First-principles data

crystal, symmetry, functional, lowest optical phonon frequency at Γ (imaginary shown as negative) [1/cm]
Co₃Pd, P6̄m2, EAM (force field), 77.45